First-principles data

compound	symmetry	method	result
Hf2Se3S3	Pm	r2SCAN+rVV10	⟨V_Bader⟩(Hf) 12.5 Å3; ⟨V_Bader⟩(Se) 25.9 Å3; ⟨V_Bader⟩(S) 25.6 Å3
Rh3Ir2Zn	P4/mmm	r2SCAN meta-GGA	⟨V_Bader⟩(Rh) 14.0 Å3; ⟨V_Bader⟩(Ir) 14.8 Å3; ⟨V_Bader⟩(Zn) 11.1 Å3
cubic MgCoIrGa	F-43m	r2SCAN meta-GGA	⟨V_Bader⟩(Mg) 4.8 Å3; ⟨V_Bader⟩(Co) 13.8 Å3; ⟨V_Bader⟩(Ir) 23.5 Å3; ⟨V_Bader⟩(Ga) 12.2 Å3
bromide of Millon's base (Hg2NBr)	-	r2SCAN+rVV10	⟨V_Bader⟩(Hg) 24.8 Å3; ⟨V_Bader⟩(N) 11.2 Å3; ⟨V_Bader⟩(Br) 41.0 Å3
tetragonal Sc4Co	I41/amd	r2SCAN meta-GGA	⟨V_Bader⟩(Sc) 18.6 Å3; ⟨V_Bader⟩(Co) 33.3 Å3
Sm3NS3	Pnma	r2SCAN meta-GGA	⟨V_Bader⟩(Sm) 17.8 Å3; ⟨V_Bader⟩(N) 15.9 Å3; ⟨V_Bader⟩(S) 29.0 Å3
triclinic Co2MnV3(PO4)6	P1	r2SCAN+U	⟨V_Bader⟩(Co) 10.8 Å3; ⟨V_Bader⟩(Mn) 7.7 Å3; ⟨V_Bader⟩(V) 7.1 Å3; ⟨V_Bader⟩(P) 2.8 Å3; ⟨V_Bader⟩(O) 14.9 Å3
tetragonal CaLa2Zn	P4/mmm	r2SCAN meta-GGA	⟨V_Bader⟩(Ca) 22.9 Å3; ⟨V_Bader⟩(La) 40.3 Å3; ⟨V_Bader⟩(Zn) 32.3 Å3
monoclinic KTl2PaI8	P2/m	r2SCAN+rVV10	⟨V_Bader⟩(K) 22.6 Å3; ⟨V_Bader⟩(Tl) 34.9 Å3; ⟨V_Bader⟩(Pa) 20.9 Å3; ⟨V_Bader⟩(I) 53.9 Å3
monoclinic C16H12F5NO2	P21	r2SCAN+rVV10	⟨V_Bader⟩(C) 9.1 Å3; ⟨V_Bader⟩(H) 6.2 Å3; ⟨V_Bader⟩(O) 15.2 Å3; ⟨V_Bader⟩(N) 13.0 Å3; ⟨V_Bader⟩(F) 15.4 Å3
monoclinic Bi2ScS4Br	C2/m	r2SCAN+rVV10	⟨V_Bader⟩(Bi) 21.9 Å3; ⟨V_Bader⟩(Sc) 10.2 Å3; ⟨V_Bader⟩(S) 26.5 Å3; ⟨V_Bader⟩(Br) 31.3 Å3
monoclinic NaYSi2O6	P21/c	r2SCAN meta-GGA	⟨V_Bader⟩(Na) 9.3 Å3; ⟨V_Bader⟩(Y) 12.4 Å3; ⟨V_Bader⟩(Si) 2.8 Å3; ⟨V_Bader⟩(O) 17.6 Å3
C38H38O2	P-1	r2SCAN+rVV10	⟨V_Bader⟩(C) 10.2 Å3; ⟨V_Bader⟩(H) 6.6 Å3; ⟨V_Bader⟩(O) 13.8 Å3
orthorhombic AgFeF4	Cmcm	r2SCAN+U	⟨V_Bader⟩(Ag) 20.3 Å3; ⟨V_Bader⟩(Fe) 7.1 Å3; ⟨V_Bader⟩(F) 13.7 Å3
FrAm2F8	C2/m	r2SCAN meta-GGA	⟨V_Bader⟩(Fr) 35.6 Å3; ⟨V_Bader⟩(Am) 15.9 Å3; ⟨V_Bader⟩(F) 14.4 Å3
tetragonal Rb4Cd3F10	I4/mmm	r2SCAN meta-GGA	⟨V_Bader⟩(Rb) 25.9 Å3; ⟨V_Bader⟩(Cd) 13.6 Å3; ⟨V_Bader⟩(F) 15.9 Å3
monoclinic Rb3KAg2Sb2	Pm	r2SCAN+rVV10	⟨V_Bader⟩(Rb) 31.0 Å3; ⟨V_Bader⟩(K) 25.0 Å3; ⟨V_Bader⟩(Ag) 34.1 Å3; ⟨V_Bader⟩(Sb) 50.8 Å3
SrIrIn5	P4/mmm	r2SCAN meta-GGA	⟨V_Bader⟩(Sr) 18.4 Å3; ⟨V_Bader⟩(Ir) 25.7 Å3; ⟨V_Bader⟩(In) 25.4 Å3
monoclinic Ba3La2UN6	C2/m	r2SCAN meta-GGA	⟨V_Bader⟩(Ba) 24.9 Å3; ⟨V_Bader⟩(La) 20.2 Å3; ⟨V_Bader⟩(U) 15.7 Å3; ⟨V_Bader⟩(N) 16.7 Å3
rhombohedral YHBr2	R3m	r2SCAN+rVV10	⟨V_Bader⟩(Y) 13.8 Å3; ⟨V_Bader⟩(H) 7.7 Å3; ⟨V_Bader⟩(Br) 33.4 Å3
hexagonal Sm3AgSiS7	P63	r2SCAN meta-GGA	⟨V_Bader⟩(Ag) 17.2 Å3; ⟨V_Bader⟩(Sm) 17.7 Å3; ⟨V_Bader⟩(Si) 5.4 Å3; ⟨V_Bader⟩(S) 26.0 Å3
tetragonal TiIrPdZn	I-4m2	r2SCAN meta-GGA	⟨V_Bader⟩(Ti) 9.0 Å3; ⟨V_Bader⟩(Ir) 20.4 Å3; ⟨V_Bader⟩(Pd) 16.7 Å3; ⟨V_Bader⟩(Zn) 11.2 Å3
BaAuSe3	P21/m	r2SCAN+rVV10	⟨V_Bader⟩(Ba) 29.1 Å3; ⟨V_Bader⟩(Au) 28.5 Å3; ⟨V_Bader⟩(Se) 31.6 Å3
trigonal CsGd(SO4)2 (caesium gadolinium sulfate)	P-3	r2SCAN meta-GGA	⟨V_Bader⟩(Cs) 37.0 Å3; ⟨V_Bader⟩(Gd) 14.9 Å3; ⟨V_Bader⟩(S) 3.5 Å3; ⟨V_Bader⟩(O) 17.9 Å3